1. 6-layer stack of BN in Ab Bc Ca Bc Ca Bc stacking, sites lettered from the bottom, anions in capitals: DFT (LDA) (remark: not checked against measurements; the LDA lacks long-range dispersion) interlayer binding energy (per interface) 10.29 meV/Å²
2. bilayer of GaSe-type Ga2SSe (S-Ga-Ga-Se from the bottom) on ZrS2 sliding from AbC AccA to AbC BaaB stacking, sites lettered from the bottom, anions in capitals, strained to a common lattice: r2SCAN+rVV10 (remark: not checked against measurements) interlayer binding energy (in AbC AccA stacking) 16.00 meV/Å², sliding barrier (out of AbC AccA stacking) 19.06 meV per unit cell, sliding barrier per area (out of AbC AccA stacking) 1.634 meV/Å², sliding barrier (out of AbC BaaB stacking) 8.20 meV per unit cell
3. bilayer of boron phosphide on MoSSe (Se-Mo-S from the bottom) sliding from AbA Ba to AbA Cb stacking, sites lettered from the bottom, anions in capitals, strained to a common lattice: rev-vdW-DF2 (remark: not checked against measurements; sensitive to the choice of valence shells) interlayer binding energy (in AbA Cb stacking) 22.95 meV/Å², sliding barrier (out of AbA Cb stacking) 29.16 meV per unit cell, sliding barrier per area (out of AbA Cb stacking) 3.251 meV/Å², sliding barrier (out of AbA Ba stacking) 0.44 meV per unit cell, peak interlayer shear stress (out of AbA Cb stacking) 604 MPa
4. 5-layer stack of H-MoTe2 in AbA BcB CaC AbA BcB stacking, sites lettered from the bottom, anions in capitals: rev-vdW-DF2 (remark: not checked against measurements; sensitive to the choice of valence shells) interlayer binding energy (per interface) 22.84 meV/Å²